DFT results

Within GGA-PBE, GaAlN2 (No. 160) (under 0.5 GPa) is found to have a calculated smallest direct gap of 2.556 eV.

NbTi3O8 (No. 25) was studied in LAK (remark: doubtful: it includes the strain energy of another functional's geometry), where its formation energy equals -3.19 eV per atom.

Within GGA-PBE, a sheet of BN (remark: doubtful) is found to have a mean electron effective mass of 0.95 electron masses.

In3NPAs (No. 156) was studied in GGA-PBEsol, where its density of states within about 0.2 eV of the Fermi level equals 0.118 states/eV per atom, its shear modulus (Hill average) equals 26.52 GPa, its Young's modulus (Hill average) equals 70.82 GPa, its elastic constant C11 equals 106.0 GPa, its elastic constant C12 equals 51.58 GPa and its elastic constant C13 equals 47.89 GPa.

Within r²SCAN+D3(BJ), TiSnS4 (No. 156) is found to have a volume of 21.3 Å³ per atom.

CoMo (No. 221) was studied in MACE-MPA-0 (machine-learned potential) (remark: not the ground state), where its formation energy equals 0.28 eV per atom.

Experiment gives unstrained GaN (wurtzite, P63mc) a band gap of 3.39 eV (298 K). GaN (+3% (0001) biaxial strain) was studied in HSE06@PBE, where its calculated smallest direct gap equals 2.768 eV.

Mg4Zn3O7 (No. 8) ([001] axis strained uniaxially by +3%) was studied in GGA-PBEsol, where its energy relative to the unstrained cell equals 7.341 meV/atom and its uniaxial stress, positive in tension equals 8.560 GPa.